* CHf2S MAX phase in #194: HISS DOS near E_F (about ±0.2 eV) 0.153 states/eV per atom
* HfO3Sn in #160: PBEsol bulk elastic modulus 129 GPa
* Mo2TiSe6 in C2/m: rev-vdW-DF2 enthalpy of formation -0.72 eV per atom
* ordered MgSn0.5Si0.5N2 in #121, at a pressure of 10 GPa: r²SCAN mean atomic volume 11.4 Å³ per atom
* ordered Mg0.2Zn0.8Se0.2Te0.8 in #44, under uniaxial strain of -1.2% in the [001] direction: PBEsol calculated band gap 1.29 eV
* S2Se4Zr3 in #146, at a pressure of 1 GPa: rVV10 mean atomic volume 24.4 Å³ per atom
* As2In4NP in #8, at a pressure of 0.5 GPa: PET-MAD-S 1.6 (machine-learned potential) (remark: without LO-TO splitting) maximum zone-center phonon frequency (no LO-TO splitting) 456 cm-1
* BiF6Li in #149: r²SCAN second-order elastic constant C33 67.11 GPa, second-order elastic constant C44 19.81 GPa, ν_H 0.230, v_L (polycrystal) 3.225 km/s, transverse wave speed c_T in a polycrystalline solid 1.910 km/s, θ_D from the mean sound velocity 268.7 K